Calculated properties

PBEsol predicts that tetragonal Pd3AgCu2 [P4/mmm] has a lowest zone-center optical phonon frequency (negative if imaginary) of 96.27 cm^-1, a phonon-limited in-plane resistivity ρ_ab at 300 K of 4.179 μΩ·cm, a phonon-limited resistivity along the c axis at 300 K of 6.191 μΩ·cm, an electron-phonon mass enhancement parameter λ of 0.126 and an electron MFP at 300 K of 32.59 nm. SevenNet-0 (machine-learned potential) predicts that monoclinic Pd2B [C2/m] (remark: doubtful: it relaxed to a cell whose proportions differ from the given one's by over 8%) has a lowest zone-center optical phonon frequency (negative if imaginary) of 15.65 cm^-1. PBEsol gives trigonal K3LuNb2O8 [P-3m1] a lowest zone-center optical phonon frequency (negative if imaginary) of -27.35 cm^-1, a direction-averaged optical dielectric constant of 3.326, a directionally averaged long-wavelength refractive index of 1.824 and an optical anisotropy Δn (n_e − n_o) of 0.030. HSE06 gives orthorhombic Sr2IrO3 [Immm] (fixed Ba2IrO3 cell) a lowest zone-center optical phonon frequency (negative if imaginary) of 20.51 cm^-1.